trigonal TiSiC2 (space group P3m1), neutral carbon vacancy defect (site 3 of 6), 36-atom cell, μ_i = μ_i(pure element) by DFT (PBEsol) -> ΔE_f 2.8 eV
MnP-type platinum monogermanide (space group Pnma), (001) slab, 9.1 Å slab by DFT (PBEsol) -> density of states within about 0.2 eV of the Fermi energy 0.440 states/eV per atom
trigonal ordered CdSe0.5Te0.5 (space group P3m1) by DFT (PBEsol) -> stiffness matrix element C44 11.76 GPa, ν (Hill average) 0.360, polycrystalline longitudinal elastic wave velocity v_l 3.336 km/s, v_t (polycrystal) 1.558 km/s, θ_D from the mean sound velocity 166.1 K
trigonal ordered Ga0.5Al0.5P (space group P3m1), (11-20) slab, 7.7 Å slab by DFT (PBEsol) -> electron affinity 3.9 eV
Ti2HgSn, (110)-cut slab, ~7 Å thick ({101} of the parent tetragonal lattice), outermost Hg replaced by Pb by DFT (PBE) -> E_vac − E_F 4.0 eV
LuSc2F9 (space group Cmmm), Al substituting for Sc, 1 in 4 by DFT (PBEsol) -> a 5.652 Å, lattice parameter b 17.14 Å, c lattice constant 4.031 Å, average distance from the dopant site to its 6 nearest neighbors 1.847 Å, relative change in mean atomic volume -5.741 %
orthorhombic ordered Hf0.5Zr0.5O2 (space group Cmmm), neutral oxygen vacancy defect (next to 2 Hf and 1 Zr), 24-atom supercell by HSE06@PBE -> calculated max. energy gap near E_F 3.342 eV, calculated occupied-unoccupied gap 1.821 eV
cubic AgCuNiSn (space group F-43m), (110) slab, 4.4 Å slab by DFT-LDA (remark: doubtful: it includes the strain energy of another functional's geometry) -> surface energy σ 1.4 J/m²